Calculated properties

1. BaTeF6 (#43), +2% uniaxial strain along [010]: HSE06@PBE theoretical E_g (direct) 7.185 eV
2. Sn6CuAu5 (#164), +0.8% biaxial strain in the (0001) plane: r²SCAN lattice strain Δd/d_0 of the (0001) planes -0.489 %